Computed values

When a freestanding sheet of SnZnTe₂ is calculated with r2SCAN, the length of lattice vector a is 4.293 Å and the vertical distance between the top and bottom atoms is 5.058 Å.